DFT results

According to PW91, hexagonal CdTe has a shear modulus (Hill average) of 13.50 GPa, a Young's modulus (Hill average) of 36.01 GPa, an elastic constant C11 of 55.33 GPa, an elastic constant C12 of 29.28 GPa and an elastic constant C13 of 22.99 GPa. When CdTe (F-43m) is measured, the shear modulus is 14.2 GPa. When CdTe (cubic, F-43m) is measured, the Young's modulus is 36.52 GPa.
At the WC level, RhRu4 [I4/mmm, no. 139] shows a density of states within about 0.2 eV of the Fermi level of 1.056 states/eV per atom.
At the SevenNet-0 (machine-learned potential) level, NbHf2Sr3O9 [P-3m1, no. 164] shows a shear modulus (Hill average) of 72.61 GPa, a Young's modulus (Hill average) of 188.8 GPa, an elastic constant C11 of 248.7 GPa, an elastic constant C12 of 103.8 GPa, an elastic constant C13 of 119.1 GPa and an elastic constant C33 of 234.1 GPa.
At the DFT-PBEsol level, Ti2CaBaO6 [P4/mmm, no. 123] (+2.25% uniaxial strain along [100], other dimensions held) shows a mean distance to the nearest neighbour of 2.110 Å, a shortest distance from Ca to its first shell of neighbours of 2.684 Å and a longest distance from Ca to its first shell of neighbours of 2.802 Å.